With DFT-r2SCAN, we obtain for FeHf₂B₂ in Cmmm, #65 a density of 11.7 g/cm³. With r2SCAN+rVV10, we obtain for AlK₃Te₃ in P2₁/c, #14 a density of 3.39 g/cm³. With DFT-r2SCAN, we obtain for Sn₄Pt₃IrSr₂ in P4̄m2, #115 (remark: elastically unstable) a density of 10.4 g/cm³. Calculations on MgSr₂Ba₃ in Cmmm, #65 with DFT-r2SCAN yield a density of 3.09 g/cm³.